Simulation summary

| crystal | space group | system | method | remark | result |
|---|---|---|---|---|---|
| WGeSi | C2/m | - | DFT (PBEsol) | doubtful: it includes the strain energy of another functional's geometry | formation energy -0.21 eV/atom |
| Ti4CN3 | P4/mmm | S substituting for N (site 2 of 2), 1 in 12 | PW91 | doubtful: it includes the strain energy of another functional's geometry | ΔE<sub>sub</sub> 2.44 eV |
| lonsdaleite-type Sn (0001) surface | - | 3.9 Å slab, dangling bonds saturated with H | DFT-LDA | doubtful: it includes the strain energy of another functional's geometry | γ (relative to bulk and molecular H<sub>2</sub>) 0.291 J/m^2 |
| MgPbSSe | R3m | chlorine substitutional on selenium, 14.3% Cl doping | DFT (PBEsol) | - | unit-cell edge length a 3.930 Å; c-axis length 20.45 Å; mean distance between the dopant and its 6 nearest neighbours 2.940 Å; change in cell volume per atom -0.413 % |